Calculated properties

crystal	case	functional	remark	shortest axis of the pseudocubic unit cell [Å]	second-longest pseudocubic lattice parameter [Å]	max(apc, bpc, cpc) [Å]
Ba-doped tetragonal (P42/nmc) ZrO2 with Ba on 3.12% of cation sites and compensating vacancies on 1.56% of O sites	in-plane cell vectors of the polar phase's (111) plane scaled by -2% biaxial strain, own orientation of lowest energy, one special quasi-random Zr31BaO63 cell	r²SCAN	not checked against measurements; the tetragonal cell is distorted, and is tetragonal only on average	5.135	5.137	5.291
monoclinic HfO2 (P21/c) with compensating vacancies on 1.56% of the O sites and 6.25 cat.% Al successively filling adjacent cation planes perpendicular to the b axis of the polar phase	Hf30Al2O63 periodic cell, no epitaxial constraint, relaxed lattice	GGA-PBEsol	not checked against measurements	5.082	5.149	5.274
HfO2 in the polar orthorhombic Pca2_1 phase	in-plane cell vectors of the polar phase's (001) plane scaled by -3% biaxial strain, own orientation of lowest energy	r²SCAN+rVV10	not checked against measurements	4.868	5.074	5.284
Pca2₁ HfO2 with 6.25% Ce on the cation sites	in-plane cell vectors of the polar phase's (001) plane scaled by +2% biaxial strain, own orientation of lowest energy, one special quasi-random Hf30Ce2O64 cell	r²SCAN+rVV10	not checked against measurements	4.986	5.147	5.357